Computed values

Compound; Symmetry; System; Method; Density of states within about 0.2 eV of the Fermi energy [states/eV per atom]
PdZrSb; Pnma; (001) slab, 11.9 Å thick; DFT-r2SCAN; 0.599
Ru₂TaTi₃; P4/mmm; (110) slab, 6.5 Å thick; DFT-r2SCAN; 0.731
AlGa₂CuSr; I-4m2; (100) slab, 10.5 Å thick; DFT-r2SCAN; 0.460
YLa₄Se₅; I4/mmm; (110) slab, 6.0 Å thick; DFT-r2SCAN; 0.401
Mg2Ni3P; P63/mmc; (10-10) surface, 4.2 Å film; DFT-r2SCAN; 0.683
Zn₂Zr₃La₂; R3m; (11-20) slab, 7.6 Å thick; DFT-PBEsol; 1.171
GaZnBa; P6₃/mmc; (11-20) slab, 4.4 Å thick; DFT-HSE06; 1.038
Zn₅Pd₆Mg; Cmmm; (010) slab, 18.4 Å thick; r2SCAN+D3(BJ); 0.309